Simulation summary

DFT-LDA gives LaNiCuSi₂ (lanthanum nickel copper silicide) [P4/nmm, tetragonal] a density of states within about 0.2 eV of the Fermi level of 0.383 states/eV per atom.
HSE06 hybrid DFT predicts that AgCuGa₂Se₄ (silver copper gallium selenide) [Amm2, orthorhombic] has a hole mass (harmonic mean over directions) of 0.264 m_e.